Simulation summary

amorphous Al2O3/amorphous InGa3Zn2O8 heterostructure, O atom (bonded to 1 H at 0.98 Å and 2 Al at 1.78 to 1.87 Å; bonded to the added H; 2.4 Å into the amorphous Al2O3 from the interface) at an O vacancy with added 2 H (charge +4; 1.1 Å into the amorphous Al2O3 from the interface) in a stack by PBEsol ΔSCF on HSE06 geometries (remark: atoms' shifts narrowly missed their lab check; one small model of the interface; includes a wider rearrangement of the stack; atoms move off their sites; the passivant doesn't stay bonded at the defect; includes this model's interface dipole) => O 1s core-electron binding energy shift (ΔCEBE), zeroed at the interior average of the amorphous InGa3Zn2O8 film without the defect 3.32 eV, initial-state contribution to the O 1s core-level shift relative to the mean line position inside defect-free amorphous InGa3Zn2O8 1.83 eV, O 1s CLS, screening part (ref. mean line inside defect-free a-InGa3Zn2O8) 1.49 eV